First-principles data

harmonic transition-state theory on RPBE//rev-vdW-DF2 run on the reaction CH3N* → CH3* + N* on Mo(321) finished: log10 of the forward rate constant in s⁻¹ (200 °C) = -4.3, log10 of the forward rate constant in s⁻¹ (300 °C) = -1.3, log10 of the forward rate constant in s⁻¹ (400 °C) = 0.8, log10 of the backward rate constant in s⁻¹ (300 °C, per site at unit coverages) = -8.0
harmonic transition-state theory on rev-vdW-DF2 run on *CH2C(C)C → *CHC(C)C + *H over Ru(10-15) (remark: this method missed its lab check on barriers) finished: log10 of the forward rate constant in s⁻¹ (200 °C) = 3.4, log10 of the forward rate constant in s⁻¹ (300 °C) = 5.1, log10 of the forward rate constant in s⁻¹ (400 °C) = 6.3, log10 of the backward rate constant in s⁻¹ (300 °C, per site at unit coverages) = 9.0
harmonic transition-state theory on r2SCAN+rVV10//rev-vdW-DF2 run on CH3C(O)CC(CH3)O* + O* → CH3C(O)CC(CH2)O* + OH* step on the (211) surface of Ir (remark: the same calculation in rev-vdW-DF2 missed its lab check on barriers) finished: log10 of the forward rate constant in s⁻¹ (200 °C, per site at unit coverages) = -2.3, log10 of the forward rate constant in s⁻¹ (300 °C, per site at unit coverages) = 0.2, log10 of the forward rate constant in s⁻¹ (400 °C, per site at unit coverages) = 2.0, log10 of the backward rate constant in s⁻¹ (300 °C, per site at unit coverages) = 0.2
harmonic transition-state theory on RPBE//rev-vdW-DF2 run on Rh(111): C2H4* → 2 CH2* finished: log10 of the forward rate constant in s⁻¹ (200 °C) = -1.3, log10 of the forward rate constant in s⁻¹ (300 °C) = 1.1, log10 of the forward rate constant in s⁻¹ (400 °C) = 2.8, log10 of the backward rate constant in s⁻¹ (300 °C, per site at unit coverages) = 4.0, log10 of the reaction probability per collision from the gas (300 °C) = -10.8